Computed values

the reaction AlH(Cp)* → Al(Cp)* + H* on Al-terminated D023-ZrAl3(110) / r²SCAN+rVV10//rev-vdW-DF2 (remark: this method puts whole depositions too far uphill) / reaction energy for separately adsorbed reactants and products: -0.01 eV
hexagonal lanthanum oxide, Ge_{La}, charge 0, spin 1/2, about C3v symmetry, nucleus: La with 7 O at 2.38 to 2.76 Å, 5.22 Å from the atom with the most spin, mean of 3 alike / DD-PBE0 on HSE06 geometries (remark: this charge is never the stable one; the isotropic part lacks core polarization) / isotropic hyperfine constant a_iso of ¹³⁹La: 8.61 MHz / ¹³⁹La dipolar hyperfine term A_dip (A∥ = A_iso + 2A_dip): 0.17 MHz
amorphous oxide with a metal composition of In:Ga:Zn = 2:3:1, Ga atom (bonded to 4 O; 2.34 Å from the defect) at interstitial H (charge +1; as a hydroxyl; nearest metals Ga at 2.3 Å, In at 2.6 Å, In at 2.7 Å, In at 2.9 Å and In at 2.9 Å) / r2SCAN meta-GGA (remark: such values missed their lab check; a learned potential made the glass) / ⁷¹Ga quadrupole coupling C_Q (eQV_zz/h): 18.9 MHz / quadrupole asymmetry parameter η: 0.51
MgI2/MgI2 bilayer in AbC CbA registry with the top layer rotated in plane by 180°, stacking sequence read from the bottom up, capital letters denote anions / rev-vdW-DF2 (remark: not checked against measurements; sensitive to the choice of valence shells) / total energy relative to the AbC AcB stacking: 68.65 meV per unit cell / interlayer distance between facing atomic planes: 4.170 angstrom
monoclinic hafnium oxide, Os_{Hf}, q = +3, S = 1/2, approximately C1 symmetry / r²SCAN on HSE06 geometries / integrated spin density summed over all Hf sites: 0.01 electrons / integrated spin density summed over all O sites: 0.36 electrons / integrated spin density summed over all Os sites: 0.62 electrons
TMS-silylated amorphous SiO2 with 2.1 O-SiMe3 and 2.1 OH per nm², C atom (in C5H9N2, which has no bond to the surface; bonded to H, C and N; one of 2 alike) of reacted 1,3-dimethylimidazol-2-ylidene (turned into C5H9N2 (with H from the slab, with no bond to the surface)), coverage 0.69 × 10¹⁴ cm⁻² / HSE06 ΔSCF on r²SCAN+rVV10 geometries (remark: not checked against measurements; one small patch, and a learned potential made the glass; the surface is metastable, as it has a lower form; other products may be lower) / core-level C 1s binding-energy shift (relative to C bonded to H, C and N in gaseous IMe): 0.93 eV
hydrolysis of the Si–H bond of the silicon cluster model SiH(SiH3)2-H in water, pure water, 6 explicit water molecules added, via the associative pathway / ωB97M-V/C-PCM//B3LYP-D4 (remark: this method missed its lab check) / Gibbs free energy of association of the separated reactants into the reactant complex at 25 °C: 32.3 kJ mol⁻¹ / ΔG of the adduct intermediate with respect to the separate reactants at 25 °C: 113.8 kJ mol⁻¹ / ΔG‡ of TS2 measured from the separated reactants at 25 °C (Si–H scission and 2 H transfers): 121.0 kJ mol⁻¹ / G_rel of the product complex (25 °C, reference: infinitely separated reactants): -24.8 kJ mol⁻¹
clean Mo(110), band of the wag of H bonded to Mo and Si (one mode per cell) at the reacting site before the step SiH3* → SiH2* + H* (earlier: SiH4 dissociates at its bond to H), in-plane cell area of 1.1 nm² / GGA-PBEsol (remark: such values missed their lab check in r2SCAN+rVV10) / harmonic normal-mode frequency: 263 cm^-1